DFT (r2SCAN) run on O dangling bond (backed by one Si) near the interface of SiO2 on Si0.75Ge0.25(001) strained to Si, 5.3 Å into the amorphous SiO2 from interface 1, total charge 0, reaction: O-H + H′2 → O-H′ + HH′ (remark: one path at one site in one model; the products have a lower arrangement; the same calculation in HSE06 missed its lab check) finished: energy of the reaction end point, taking the isolated charge-neutral passivated site plus H2(g) as zero = 0.06 eV
RPBE run on threefold-coordinated N with a dangling bond (bonded to two Si and one Ga) near Si3N4/GaN interfaces on polar GaN faces, 1.3 Å into the amorphous Si3N4 from interface 1, the Ga face, (0001), of GaN against Si3N4, total charge 0, reaction: N-H + H′2 → N-H′ + HH′ (remark: one path at one site in one model; an end point may not be fully relaxed; the path dips below its end; not checked against measurements) finished: energy of the reaction end point, taking the isolated charge-neutral passivated site plus H2(g) as zero = 1.53 eV